Calculated properties

Formula; Theory; Remark; Result
a-S-Sb-Ge (33 at.% Sb and 30 at.% Ge, balance S); r²SCAN+rVV10; "a learned potential made the glass; this method failed its lab check; its conductivities tend to be low"; harmonic (Allen-Feldman) thermal conductivity at 600 K 0.183 W/(m K)
W-Mo metallic glass (36 at.% Mo, balance W); DFT-r2SCAN; "a learned potential made the glass; some cells are partly ordered"; density ρ 15.4 g/cm^3
amorphous hafnium lanthanum silicon aluminum oxide (Hf0.32La0.3Si0.22Al0.16O1.77); r²SCAN+rVV10; "a learned potential made the glass; this method failed its lab check; its conductivities tend to be low"; "harmonic Allen-Feldman heat conductivity at 300 K 0.679 W/(m K); thermal diffusivity a (T = 300 K) 0.309 mm²/s"
amorphous As33Ga12Se55; r²SCAN+rVV10; a learned potential made the glass; "dielectric constant (electronic part) 8.40; static relative permittivity 13.5"